Compound & Space group & Method & Result \\
\hline
Tl3GdS3 & P21/m & r2SCAN+rVV10 & mean spins with what they induce (Gd) 7 μB \\
Mn$_2$VCl$_6$ & C2/m & r2SCAN+U+rVV10 & mean spins with what they induce (Mn) 5 μB; mean spins with what they induce (V) 3 μB \\